{"compound": "Ti2Ta", "space_group": "P-1", "method": "r2SCAN", "Ti 3d contribution to N(EF) in states per eV per Ti atom": 1.10, "Ta 5d contribution to N(EF) in states per eV per Ta atom": 0.89}
{"compound": "TiTaSe4", "space_group": "P2/m, #10", "method": "r²SCAN+rVV10", "avg. Im ε_inter for λ from 800 to 2500 nm": 13}
{"compound": "LiSrSb", "space_group": "Pnma, #62", "method": "r²SCAN+rVV10", "modulus of elasticity in shear [GPa]": 29.3, "modulus of elasticity [GPa]": 69.7, "Poisson ratio": 0.19, "density ρ [g/cm³]": 4.41, "bulk modulus under hydrostatic loading [GPa]": 36.8, "universal anisotropic index": 0.28}
{"compound": "Ni6Al3Si", "space_group": "P21/m, #11", "method": "r2SCAN", "free-carrier plasma energy without interband screening [eV]": 4.66, "lowest principal unscreened plasma frequency [eV]": 3.86, "energy of the lowest plasmon mode [eV]": 18.72, "plasmonic quality factor −ε1/ε2 at 633 nm": 0.30, "αs (opaque sample) [%]": 39, "T_lum (film thickness 10 nm) [%]": 36}